Calculated properties

4H-SiC, silicon–fluorine complex (Si$_{C}$–F$_{C}$), 4H polytype, charge 0, spin 1/2, on the quasi-cubic site of C and the quasi-cubic site of C, about C1 symmetry, nucleus: C with 4 Si at 1.86 to 1.91 Å, 4.98 Å from the atom with the most spin | r2SCAN on HSE06 geometries (remark: in a test radical the isotropic part was over 25% off the all-electron value) | A$_{iso}$(¹³C): 37.1 MHz | axial component b of the carbon-13 hyperfine tensor (A∥ = a + 2b): 5.09 MHz
C (No. 227), substitutional titanium, charge +1, spin 1/2, about C1 symmetry, nucleus: C with 4 C at 1.52 to 1.55 Å, 3.86 Å from the atom with the most spin, the lower in isotropic coupling's size of 2 such | DD-PBE0 on HSE06 geometries | A$_{iso}$(¹³C): 12.8 MHz | axial component b of the carbon-13 hyperfine tensor (A∥ = a + 2b): 3.90 MHz | net unpaired spin inside the atomic Voronoi polyhedron: 0.027 electrons